formula & space group & case & theory & remark & result \\
\hline
tetragonal Ga₃NbZr₄ & I4/mcm & (101) slab, film thickness 4.7 Å & r²SCAN & - & mean nearest-neighbour (NN) spacing 2.706 Å; slab thickness between the outermost nuclei 3.398 Å; shortest interatomic distance 2.452 Å \\
tetragonal VY₂AsO₈ & I-4m2 & - & PBEsol & - & ΔH_f -2.8 eV atom⁻¹ \\
tetragonal RhTi₂ & I4/mmm & (110) slab, film thickness 8.6 Å & r²SCAN & - & mean nearest-neighbour (NN) spacing 2.579 Å; slab thickness between the outermost nuclei 6.403 Å; shortest interatomic distance 2.568 Å \\
monoclinic PdSiS₃ & C2/m & Au-for-Pd substitution, on 1 of 6 sublattice sites & rVV10 & doubtful: the moment doesn't fit the electron count, so bands are partly filled on this k-mesh & calculated maximum bandgap in the neighbourhood of the Fermi energy 0.637 eV; calculated energy of the lowest unoccupied state relative to the highest occupied state 0.000 eV \\
tetragonal AuMoV₂ & P4/mmm & - & PBEsol & - & Debye temperature derived from elastic moduli 345.6 K \\
tetragonal ZnCdSi₂As₄ & I-4 & - & LDA & - & ΔH_f -0.1 eV atom⁻¹ \\
rhombohedral Ag₄LaCa₂Ba & R-3m & K-for-Ba substitution, on 1 of 4 sublattice sites & r2SCAN+D3(BJ) & - & energy of substitution 1.0 eV \\
orthorhombic VTiO₄ & Imm2 & (010) slab, film thickness 3.8 Å & PBEsol & doubtful & largest local magnetic moment (spin contribution) 0.447 μ_B \\
LaSn2Sb & P4/mmm & As substituting for Sb, 1 in 8 & HISS & - & density of states within about 0.4 eV of the Fermi energy 0.467 states/eV per atom \\
tetragonal SnNb₂Ti & P4₂/mmc & neutral Sn antisite on the Nb site, supercell of 32 atoms & r2SCAN+SOC & doubtful: the average over energy may be far from the value at the Fermi level itself, and can even change the other way & density of states within about 0.4 eV of the Fermi energy 0.988 states/eV per atom \\
monoclinic ordered InAs₀.₆Sb₀.₄ & C2/m & (001) slab, film thickness 13.1 Å & PBEsol & - & mean nearest-neighbour (NN) spacing 2.786 Å; slab thickness between the outermost nuclei 12.60 Å; shortest interatomic distance 2.720 Å \\
Cu3SbS4 & Pmn21 & Ge substituting for S (site 3 of 3), 1 in 16 & SOGGA & - & density of states within about 0.4 eV of the Fermi energy 0.376 states/eV per atom \\
Pd3CuGa2 & P4/mmm & Au substituting for Cu, 1 in 4 & HISS & - & density of states within about 0.4 eV of the Fermi energy 0.272 states/eV per atom \\
defect stannite zinc gallium selenide & I-42m & Ge-for-Ga substitution, on 1 of 10 sublattice sites & optB88-vdW & doubtful: it includes the strain energy of another functional's geometry & energy of substitution 1.6 eV \\
rock-salt ScS & Fm-3m & Pd substituting for Sc, 1 in 16 & MS-B86bl & - & density of states within about 0.4 eV of the Fermi energy 0.491 states/eV per atom \\
tetragonal AlCuRh₁₄ & P4/mmm & neutral Al antisite on the Rh site (site 4 of 5), supercell of 32 atoms & AM05 & - & density of states within about 0.4 eV of the Fermi energy 1.251 states/eV per atom \\